Calculated properties

| formula | symmetry | system | theory | surface energy [J/m^2] |
|---|---|---|---|---|
| Y₃AgCu₂ | P4/mmm | (110) slab, t_film = 9.8 Å | DFT-PBEsol | 1.2 |
| Sr₃Ga₂O₆ | I4/mmm | (101) slab, t_film = 11.3 Å | SevenNet-l3i5 (machine-learned potential) | 0.7 |